Formula & Symmetry & Case & Method & Remark & Result \\
\hline
O_i in amorphous InGaZnO$_{4}$ with a low mass density of 5.53 g/cm³ & - & at a site where it rests at charge 0 as a peroxide ion, with O bonded to Zn at 2.00 Å, In at 2.16 Å, and O bonded to Zn at 2.06 Å, Zn at 2.11 Å, In at 2.28 Å & HSE06 & a learned potential made the glass; not checked against measurements, and a related check on crystals missed; one site in one model; includes a lasting rearrangement of the glass & (0/-2) CTL above the VBM 1.65 eV \\
(101) face of alpha-cristobalite SiO$_{2}$ carrying 4.9 hydroxyls per square nanometre as single silanols & - & C atom (in C4H9Cl2HfO; bonded to 3 H and C; one of 3 alike) of the adsorbed product of the step O-HfCl3* + tBuOH → O-HfCl2(OtBu)* + HCl (earlier: HfCl4 binds at O-H and loses Cl as HCl), surface concentration Γ = 0.61 nm⁻² & r2SCAN ΔSCF on r2SCAN+rVV10 geometries & not checked against measurements; the product may have lower forms & core-level C 1s binding-energy shift (relative to C bonded to 3 H and C in gaseous tBuOH) -0.38 eV; initial-state part of the C 1s shift (relative to C bonded to 3 H and C in gaseous tBuOH) 0.34 eV \\
a free-standing (110) film of 6 cation layers cut from rutile (P42/mnm) GeO2 & - & 2×1 cell, bare, doped with 1 Si for Ge per 36 Å² cell, dopants in the middle layers & r2SCAN+rVV10 & not checked against measurements & solution energy (taking up α-cristobalite and giving off rutile GeO2) 0.538 eV per Si; unsigned change in vacuum-level step relative to the undoped film 0.05 eV \\
bare anatase TiO2(101) & - & Cl atom (bonded to Ti, and to Ti of the surface; one of 3 alike) of intact adsorbed TiCl4, coverage 0.86 per nm² & PBEsol ΔSCF on r2SCAN+rVV10 geometries & not checked against measurements & ΔBE(Cl 2p3/2) vs. Cl bonded to Ti in TiCl$_{4}$(g) -2.31 eV \\
SiH2F2 adsorbed on Si-terminated HfSi(210) (axes b < c < a) & - & - & rev-vdW-DF2 & this method missed its lab check; some starts fell apart, so it may be short-lived & ΔE$_{ads}$ (negative for stable adsorption) -1.35 eV; energy of formation from HF(g), SiH$_{4}$(g) and H$_{2}$(g) -3.83 eV \\
hexagonal molybdenum ditelluride & - & interstitial Na atom ($\mathrm{Na_{i}}$), chemical potentials referenced to the elemental phases & r2SCAN+rVV10 with HSE06 band edges & a lower state may be missing; not checked against measurements & formation energy ΔE$_{f}$ with the Fermi level at the center of the bandgap -0.14 eV; lowest-formation-energy charge state at midgap 1 e \\
m-zirconia & - & Si–N defect pair (SiZr–NO), charge +2, spin 1/2, on the O site with 3 Zr at a mean 2.09 Å, about C1 symmetry, nucleus: O with 3 Zr at 2.05 to 2.13 Å, 2.66 Å from the atom with the most spin & DD-PBE0 on HSE06 geometries & - & ¹⁷O hyperfine coupling (A$_{xx}$ + A$_{yy}$ + A$_{zz}$)/3 -12.8 MHz; uniaxial hyperfine constant b of the oxygen-17 nucleus (A∥ = a + 2b) -3.14 MHz; e²qQ/h for ¹⁷O -0.85 MHz; spin density integrated over the atom's Voronoi cell 0.020 electrons \\
monoclinic HfO$_{2}$($\bar{1}$11) with a hydroxylated surface: terminal OH 2.3 nm⁻², bridging OH 2.3 nm⁻², H$_{2}$O 2.3 nm⁻² & - & reaction O-H* + InMe3 → O-InMe2* + CH4 (first ligand exchange), cell cross-section 1.31 nm² parallel to the surface & RPBE//r2SCAN+rVV10 & r2SCAN+rVV10 missed its lab check on barriers; other bonds change too & energy barrier measured from the adsorbed state 0.51 eV; overall kinetic barrier for reaction and desorption (largest cumulative climb between any state and a later one) 0.85 eV \\
reactant complex of the gas-phase insertion MoCp2Cl2 + SiF2 → Mo(SiClF2)Cp2Cl & - & spin-zero state & ωB97X-D3(BJ) & - & Mo–Cl separation for the bond that undergoes scission in the reaction 2.47 Å; Mayer bond order (MBO) of the Mo–Cl bond cleaved during the reaction 0.72; molybdenum–silicon distance for the bond that the reaction forms 4.10 Å; Mayer bond index of the Mo-Si bond that the reaction creates 0.04; silicon–chlorine distance for the bond that the reaction forms 2.46 Å; Mayer bond index of the Si-Cl bond that the reaction creates 0.53 \\
clean (111) surface of iridium & - & band of the Ir-C stretch of CH3 bonded to Ir (one mode per cell) at the reacting site after the step Pt(MeCp)Me3 → Pt(MeCp)Me2* + Me*, cell covering 1.0 square nanometres & rev-vdW-DF2 & such values missed their lab check in r2SCAN+rVV10; other bonds also changed, which the equation doesn't show; the product may have lower forms & harmonic wavenumber 495 cm-1 \\
oxygen vacancy with H added, close to the interface between SiO$_{2}$ and Si(001) (model 3) & - & in the silicon, 0.3 Å away from interface 1 & TASK & one site in one model; the same calculation in HSE06 missed its lab check & E$_{t}$ − E$_{v}$ (+1/-1), Si 0.56 eV \\
reaction Rh(CH2CHCHCH2)(Cp)* → Rh(CH2CHCHCH2)* + (Cp)* on Rh(111) precovered with 10.2 O per nm² & - & 1.57 nm² of surface per periodic cell & RPBE//rev-vdW-DF2 & the saddle has no imaginary mode on a rigid slab; the top lies below the separated reactants or products & apparent activation energy relative to the gas-phase reactant 1.34 eV; change in apparent activation energy relative to the clean surface, both measured from the gas phase 1.94 eV \\
alpha-alumina & - & Au incorporated on the Al sublattice (AuAl), total spin moment of 0 μB in the +2 charge state and 1 μB in the +1 charge state & DD-r2SCAN & - & (+2/+1) CTL above the VBM 2.64 eV; (+2/+1) CTL below the CBM 7.50 eV \\
one boron atom on free-standing monolayer hexagonal BN with a six-atom pore (one missing hexagon) & - & where the atom lands & RPBE-D3(0) on r2SCAN+rVV10 geometries & - & total magnetic moment μ$_{tot}$ (spin contribution) 1 μB \\
In-Zn-O in the amorphous phase (In:Zn at. ratio 1:1) & - & O atom (bonded to 4 Zn; 3.35 Å from the defect) at interstitial H (charge -1; as a hydroxyl; nearest metals Zn at 2.5 Å, Zn at 2.6 Å, Zn at 2.7 Å, In at 2.9 Å and Zn at 3.2 Å) & r²SCAN & not checked against measurements; a learned potential made the glass; it may ionize in a larger cell; metals trap two of the electrons, and in HSE06 such forms are almost never as stable as charge +1; without the cell's charged background, about 0.2 eV higher per unit of positive charge; with the core hole its sign may differ & initial-state chemical shift of the O 1s binding energy from its mean in the defect-free film 0.28 eV; O 1s binding energy shift without final-state effects, relative to the same atom in the absence of the defect -0.12 eV \\
Pd$_{2}$In & No. 62 & - & PBEsol + Boltzmann transport & the same calculation in r2SCAN missed its lab check & ρ$_{a}$(295 K), phonon-limited 25.4 μΩ·cm; electron-phonon resistivity at 295 K along [010] 10.3 μΩ·cm; ρ$_{c}$(295 K), phonon-limited 7.16 μΩ·cm; orientationally averaged phonon-limited resistivity at 295 K 10.9 μΩ·cm \\